{"formula": "hexagonal Y8Ir", "sg": "P-62m, hexagonal", "xc": "DFT-r2SCAN", "plasma frequency [eV]": 1.66, "rms Fermi velocity [×10⁵ m/s]": 1.95, "resistivity times mean free path [×10⁻¹⁶ Ω m²]": 39.0, "lowest plasma frequency [eV]": 1.01, "highest plasma frequency [eV]": 2.49, "resistivity times mean free path along best axis [×10⁻¹⁶ Ω m²]": 18.3}